Simulation summary

## SiO2(101) (α-cristobalite, single SiOH: 4.9 nm⁻²), surface O atom (bonded to Si, and to Al of the adsorbate; 0.3 Å below the adsorbate-free surface's top heavy atom) beside the adsorbed product of the step O-H* + AlMe2Cl → O-AlMeCl* + CH4, θ = 0.61 nm⁻²
HSE06 ΔSCF on r²SCAN+rVV10 geometries results
remark: its lab check passed, but had no case like this; the product may have lower forms
oxygen 1s ionisation energy referred to the adsorbate-free surface's vacuum level after calibration against a single measured line: 536.83 eV
O 1s binding energy shift relative to the substrate peak: -1.12 eV